First-principles data

wurtzite zinc monoxide (space group P63mc), Mn_Zn defect, charge +2, spin 3/2, about Cs symmetry, nucleus: Zn with 4 O at 1.93 to 2.15 Å, 3.27 Å from the atom with the most spin by HSE06 (remark: the isotropic part lacks core polarization) → ⁶⁷Zn principal hyperfine coupling constant (smallest in magnitude) 1.39 MHz, intermediate-magnitude principal value of the ⁶⁷Zn hyperfine tensor 1.48 MHz, ⁶⁷Zn principal hyperfine coupling constant (largest in magnitude) 1.99 MHz
monoclinic indium gallium zinc oxide (space group P2/m), Vac_O-Vac_Ga, Ga and Zn ordered in rows, charge 0, spin 1/2, on the O site with 2 Ga and 2 Zn at a mean 1.99 Å, about C1 symmetry, nucleus: Zn with 4 O at 1.91 to 2.00 Å, 2.34 Å from the atom with the most spin by HSE06 (remark: the isotropic part lacks core polarization) → ⁶⁷Zn principal hyperfine coupling constant (smallest in magnitude) -18.2 MHz, intermediate-magnitude principal value of the ⁶⁷Zn hyperfine tensor -26.2 MHz, ⁶⁷Zn principal hyperfine coupling constant (largest in magnitude) -27.5 MHz